Calculated properties

Crystal	Space group	Method	Elastic constant C44 [GPa]	Poisson's ratio νH in the Hill approximation	Longitudinal wave velocity of the polycrystalline aggregate [km/s]	Transverse acoustic velocity vT in polycrystalline form [km/s]	θD^el [K]
RbCaIrH6	F-43m	LDA	7.42	0.373	3.396	1.529	224.2